Mg2InAl3O8 in C2/m, Co substituting for Al (4-fold site), 1 in 6 by PBEsol -> substitution energy 6.0 eV
tetragonal RuPt (110) surface in P4/nmm, 7.6 Å thin film by HSE06 -> N(E) within ~0.2 eV of E_F 0.846 states/eV per atom
orthorhombic Zr₂V₂CuAg₃Ga₈ in Fmm2 by MACE-MPA-0 (machine-learned potential) -> formation energy from the elements -0.2 eV/atom
h-BN by LDA -> calculated largest energy gap near the Fermi level 4.052 eV, calculated ε(lowest unoccupied) − ε(highest occupied) 4.052 eV; vs experiment: band gap 6.4 eV (hexagonal, approximate)
monoclinic ordered AlAs₀.₄Sb₀.₆ in Cm by r2SCAN (remark: doubtful) -> average electron effective mass 0.38 m_0
rhombohedral Cs₂K₂CdP₂ in R3̄m by HSE06 -> average electron effective mass 0.31 m_0
monoclinic Fe₄Pt₂Pd₂Ni in C2/m by HSE06 -> N(E) within ~0.2 eV of E_F 0.324 states/eV per atom, DOS spin polarization near E_F -36.46 %, largest atomic spin magnetic moment 3.430 μ_B
tetragonal CaY₂Cu in P4/mmm by LDA -> N(E) within ~0.4 eV of E_F 1.311 states/eV per atom